{"formula": "hexagonal ordered Si₀.₅Ge₀.₅", "sg": "P6₃mc", "case": "-4.5% isotropic strain within the (112̄0) plane", "xc": "PBEsol", "volume [Å³/atom]": 20.2}
{"formula": "orthorhombic In₂GaTe₂Se", "sg": "Immm", "xc": "LDA", "volume [Å³/atom]": 25.7}
{"formula": "trigonal In₂AlAs₃", "sg": "P3m1", "xc": "PET-MAD-S 1.6+D3(BJ) (machine-learned potential)", "volume [Å³/atom]": 26.1}
{"formula": "monoclinic ordered Ga₀.₅Al₀.₅N", "sg": "Pm", "xc": "PBE", "volume [Å³/atom]": 11.2}
{"formula": "orthorhombic TiTaW₂", "sg": "Cmm2", "xc": "PBEsol", "volume [Å³/atom]": 16.2}
{"formula": "monoclinic Ti₂TaVC₄", "sg": "C2/m", "case": "-3% isotropic strain within the (001) plane", "xc": "PBEsol", "volume [Å³/atom]": 9.5}
{"formula": "orthorhombic Ba₂SrTi₃O₉", "sg": "Cmmm", "case": "uniaxially strained by -3.6% along [010]", "xc": "rigid-ion Morse (force field)", "volume [Å³/atom]": 12.4}
{"formula": "LiAlSi2N4", "sg": "I-4", "xc": "PBE+D3(BJ)", "volume [Å³/atom]": 9.7}
{"formula": "monoclinic ordered Sn₀.₅Ge₀.₂₅Si₀.₂₅O₂", "sg": "C2/m", "xc": "SevenNet-l3i5 (machine-learned potential)", "volume [Å³/atom]": 10.7}
{"formula": "GeSc2Te4", "sg": "I-4m2", "xc": "PBE", "volume [Å³/atom]": 29.2}
{"formula": "hexagonal Co₂IrNiAs₂", "sg": "P6̄2m", "case": "-1% isotropic strain within the (0001) plane", "xc": "MACE-MPA-0 (machine-learned potential)", "volume [Å³/atom]": 13.2}
{"formula": "monoclinic HgAlGaS₄", "sg": "P2", "xc": "MACE-MPA-0 (machine-learned potential)", "volume [Å³/atom]": 23.7}
{"formula": "Ga2CO", "sg": "P3m1", "xc": "PBE", "volume [Å³/atom]": 12.9}
{"formula": "Hf3ZrN4", "sg": "C2/m", "case": "+1% uniaxial strain along [001]", "xc": "PET-OMat-S (machine-learned potential)", "volume [Å³/atom]": 11.8}
{"formula": "monoclinic ordered CdW₀.₅Mo₀.₅O₄", "sg": "P2", "case": "uniaxially strained by -1.2% along [001]", "xc": "MACE-MPA-0 (machine-learned potential)", "volume [Å³/atom]": 13.2}
{"formula": "rhombohedral Sc₂BiAlO₆", "sg": "R3", "xc": "LDA", "volume [Å³/atom]": 11.2}